Calculated properties

BaSrSnPbO₆ (Pmm2); SevenNet-0 (machine-learned potential); formation energy per atom -1.95 eV atom⁻¹
Ni₃Sb₂PBr (C2); DFT-r2SCAN (remark: doubtful: it includes the strain energy of another functional's geometry); formation energy per atom -0.10 eV atom⁻¹